β-Si3N4 (P63/m), neutral N vacancy (site 1 of 2), 28-atom cell by PBEsol (remark: doubtful) → total spin moment per cell 0.306 μ_B, maximum local spin moment 0.043 μ_B